Compound, Symmetry, System, Method, Remark, Result, expt.
strontium metatantalate (SrTa2O6), #60, -, hybrid DFT (HSE06), -, calculated least direct gap 6.06 eV; calculated band gap with spin-orbit coupling 6.02 eV; density 7.45 g/cm³; energy above competing phases 39 meV/atom, "SrTa2O6 (orthorhombic, Pnma): band gap 4.4 eV; SrTa2O6 (phase not stated): band gap 4.4 eV (powder)"
Ho2BaO4, #62, -, hybrid DFT (HSE06), 4f levels left out, calculated band gap 4.77 eV, -
AlInMgS4, #82, -, hybrid DFT (HSE06), -, calculated band gap 3.63 eV, -
GaGd3O6, #36, temperature: 300, DFT (r2SCAN), -, share of the heat-carrying phonons' scattering that is by four-phonon collisions at 300 K by the Boltzmann equation in r2SCAN 4.8 %; free path beyond which half of the heat is carried at 300 K by the Boltzmann equation in r2SCAN 65.7 nm, -